crystal; system; method; remark; log10 of an upper bound on the rate constant in s⁻¹ at 300 °C, in 100 Pa of N₂
the gas-phase reaction AlH2(CH3CH(CH3)O) → AlH2 + CH3CH(CH3)O; -; a collision-limit estimate on CCSD(T)//PBE0-D3(BJ) with Lindemann falloff; not checked against measurements; -26.6
gas-phase reaction MoOF → MoF + O; -; a collision-limit estimate on ωB97M-V//PBE0-D3(BJ) with Lindemann falloff; not checked against measurements; -45.8
gas-phase reaction ZrCpCl3 → ZrCl3 + Cp; -; a collision-limit estimate on ωB97M(2)//PBE0-D3(BJ) with Lindemann falloff; not checked against measurements; -19.5
gas-phase reaction Al(C2H5)I2 → AlI2 + C2H5; -; a collision-limit estimate on PBE0-D3(BJ) with Lindemann falloff; not checked against measurements; -7.6
gas-phase reaction Rh(acac)(cod) → Rh(CH3)(cod) + CH3C(O)CHCO; acac: acetylacetonate, cod: 1,5-cyclooctadiene; transition-state theory on ωB97M-V//PBE0-D3(BJ) with Lindemann falloff; "this method missed its lab check on main-group rates; the saddle lies below the separated products; a bond opens before this saddle, over an unknown barrier"; -6.2
the gas-phase reaction Al(C2H5)Br2 → AlBr2 + C2H5; -; a collision-limit estimate on PBE0-D3(BJ) with Lindemann falloff; not checked against measurements; -8.4
gas-phase reaction Mo(CH2CHCH2)Cp(CO)2 → Mo(CH2CHCH2)Cp(CO) + CO; -; a collision-limit estimate on ωB97M-V//PBE0-D3(BJ) with Lindemann falloff; "not checked against measurements; a ground state's spin is unsure"; 1.5
gas-phase reaction Ni(CH2CHCH2)Cp → NiHCp + CH2CCH2; -; transition-state theory on ωB97M-V//PBE0-D3(BJ) with Lindemann falloff; "this method missed its lab check on main-group rates; the saddle lies below the separated products; unsure, as CCSD(T) disagrees; a bond opens before this saddle, over an unknown barrier; the products need a change of spin"; -2.6
gas-phase reaction Ti(N(CH3)2)2Cl2 → Ti(N(CH3)2)Cl2 + N(CH3)2; -; a collision-limit estimate on ωB97M-V//PBE0-D3(BJ) with Lindemann falloff; "not checked against measurements; unsure, as CCSD(T) disagrees"; -7.0
gas-phase reaction Ni(Me-amd)2 → NiH(Me-amd) + CH3NC(CH3)NCH2; Me-amd: N,N'-dimethylacetamidinate; transition-state theory on r2SCAN-D4//ωB97M-V with Lindemann falloff; "the same calculation in ωB97M-V missed its lab check on main-group rates; the saddle lies below the separated products; a ground state's spin is unsure; a bond opens before this saddle, over an unknown barrier; the products need a change of spin"; -4.3
gas-phase reaction Al(CH3CH(CH2)CH3)2(Me-amd) → Al(CH3CH(CH2)CH3)(Me-amd) + CH3CH(CH2)CH3; Me-amd: N,N'-dimethylacetamidinate; a collision-limit estimate on ωB97M-V//PBE0-D3(BJ) with Lindemann falloff; not checked against measurements; -11.5
gas-phase reaction MoH2Cp2 → MoHCp2 + H; -; a collision-limit estimate on PBE0-D3(BJ) with Lindemann falloff; not checked against measurements; -7.4